rock salt indium monotelluride, (001) slab, 18.9 Å film; PW91 (remark: doubtful: it includes the strain energy of another functional's geometry); γ_surf: 0.20 J/m²
Zr₂NbN₃ (space group P3̄m1), (101̄0) slab, 5.5 Å film; optB88-vdW (remark: doubtful: it includes the strain energy of another functional's geometry); γ_surf: 2.67 J/m²